DFT results

vacuum-separated Hf0.5Zr0.5O2 (111) slab containing 2 cation layers and constructed from the monoclinic structure (space group P21/c), layered Hf/Zr ordering, 4 adsorbed H2O per face, 49 Å² surface cell by r2SCAN+rVV10 (remark: not checked against measurements; sensitive to the arrangement of H) => change from the bulk in the spacing between cation layers 1 and 2 (counted from the face with the higher vacuum level) 0.4 %
gaseous InI, name: indium monoiodide by PBE0-D3(BJ)//ωB97X-D3(BJ) (remark: not checked against measurements) => vertical ionization energy 8.66 eV, adiabatic electron affinity 0.72 eV
dissociation of adsorbed CH3N(CH)NH into adsorbed CH3N(CH)N and H on Pt(111) by RPBE//rev-vdW-DF2 (remark: not checked against measurements) => reaction energy (each species adsorbed separately) 0.14 eV
gaseous Ni(MeCp)(allyl), name: (allyl)(methylcyclopentadienyl)nickel by B2GP-PLYP-D3(BJ)//ωB97X-D3(BJ) (remark: not checked against measurements) => adiabatic ionization energy (the cation is rearranged) 7.08 eV, adiabatic electron affinity 0.03 eV
TiCl4 adsorbed on Ge(111), with one H on each top Ge atom, coverage 0.80 per nm², intact by r2SCAN+rVV10 (remark: not checked against measurements; the gap nearly closes, so it's sensitive to the cell and method) => adsorption energy (negative if bound) -0.31 eV
the aqueous cleavage of the Ge-H bond of Ge(SiH3)F2-H (a cluster model of SiGe) by F⁻, 3 further explicit waters, etchant at 1 mol/L, associative path by ωB97M-V/C-PCM//B3LYP-D4 (remark: this method missed its lab check) => Gibbs energy of the reactant complex relative to the separated reactants (25 °C) 29.4 kJ/mol, Gibbs energy of the intermediate relative to the separated reactants (adduct, 25 °C) -4.7 kJ/mol, Gibbs energy of the second transition state relative to the separated reactants (Ge-O forms, Ge-H breaks and 3 H transfers, 25 °C) 130.3 kJ/mol, Gibbs energy of the product complex relative to the separated reactants (25 °C) -41.1 kJ/mol
Au (Fm-3m), interstitial O, most stable site, O next to 4 Au, O taken from H2O with release of H2 by r²SCAN (remark: this method missed its lab check on heats of solution) => solution energy (without zero-point energy) 3.68 eV, solution energy (with zero-point energy) 3.45 eV
glassy InGaZnO4, 12 O atoms (those within 4 Å of the defect) at interstitial H (charge -1; as H on metal; nearest metals Ga at 1.6 Å, Ga at 2.1 Å, Zn at 3.3 Å, In at 3.3 Å and Ga at 3.3 Å) by r²SCAN (remark: not checked against measurements; a learned potential made the glass; usually not the lowest form at this charge; without the cell's charged background, about 0.2 eV higher per unit of positive charge) => mean initial-state O 1s binding-energy shift (relative to the same atoms without the defect) -0.12 eV
[RuF2(H2O)4](aq), octahedrally coordinated, singlet spin state by B3LYP-D4/C-PCM with no outer waters => highest harmonic wavenumber 3798 cm-1
aqueous Hf–N bond scission via acid hydrolysis with H3O⁺ in a Hf(OH)3-NH2 cluster representing the oxidized surface of hafnium nitride, extra explicit H2O: 3, etchant: 1 mol/L, reaction type: hydrolysis by r2SCAN-D4/SMD//B3LYP-D4 (remark: this method missed its lab check; the metal has fewer neighbors than in many solids, so may react far more easily than its film; the metal may hold too few waters; ωB97M-V's barriers on metals are below measured ones) => Gibbs energy barrier at 25 °C (largest rise from the reactants or any minimum reached first) 46.1 kJ/mol, log10 of the Eyring rate per bond in s⁻¹ (25 °C, 1 mol/L of etchant) 4.7
gas-phase dissociative electron attachment e⁻ + Mn(EtCp) → Mn + EtCp⁻ by r2SCAN-D4//ωB97X-D3(BJ) (remark: not checked against measurements) => thermochemical threshold energy at 0 K 1.18 eV
Al substituting for one Ti atom 4.5 Å beneath the Si-terminated (021) surface of C49-TiSi2, axes a < c < b by rev-vdW-DF2 (remark: the real surface would probably be partly covered by its own adatoms; metastable, as a structure with a displaced host atom lies lower) => height of Al above the clean surface's top atoms -4.31 Å, displacement of Al from the lattice site 0.17 Å, distance from Al to the nearest Si 2.55 Å, Bader charge of Al 1.72 e, largest displacement of a host atom 0.17 Å
glassy In2O3, O atom (bonded to 4 In; 2.99 Å from the defect) at interstitial H (charge -1; as H on metal; nearest metals In at 1.9 Å, In at 1.9 Å, In at 2.6 Å, In at 2.6 Å and In at 3.8 Å) by LAK on r2SCAN geometries (remark: such values missed their lab check; a learned potential made the glass; usually not the lowest form at this charge) => quadrupole coupling C_Q of ¹⁷O -1.89 MHz
substitutional Mg at the Al site in amorphous Al2O3 between two Ru(0001) electrodes, 2.4 Å from the outermost electrode layer at interface 1, site with 3 O + 2 Ru nearest neighbours, areal density 10.5×10¹³ cm⁻² by HSE06 (remark: one site in one model; run without spin) => number of Bader electrons that the electrode gains from the defect -0.39, Bader charge of the Mg atom 1.68 e
otherwise H-covered Si(001)-2×1, band of the wag of SbH2 bonded to Ge (one mode per cell) at the reacting site after the step SbH3(g) → SbH2* + H* (at the two atoms of one dimer (bare Ge and bare Ge)), 2.4 nm² cell by rev-vdW-DF2 (remark: the product may have lower forms) => harmonic wavenumber 482 cm-1
H2F3⁻-mediated Si–Ge bond scission in the SiGe model cluster Si(GeH3)(OH)2-GeH3 in water, associative attack at 1 molar etchant, with 3 more water molecules included explicitly by ωB97M-V/SMD//B3LYP-D4 (remark: this method missed its lab check) => electronic energy of the reactant complex relative to the separated reactants -54.1 kJ/mol, electronic energy of the first transition state relative to the separated reactants (Si-F forms and H transfer) -17.4 kJ/mol, electronic energy of the first intermediate relative to the separated reactants (adduct) -59.6 kJ/mol, electronic energy of the second transition state relative to the separated reactants (2 H transfers) -23.9 kJ/mol, electronic energy of the second intermediate relative to the separated reactants (adduct) -41.0 kJ/mol, electronic energy of the third transition state relative to the separated reactants (Si-Ge breaks) -29.6 kJ/mol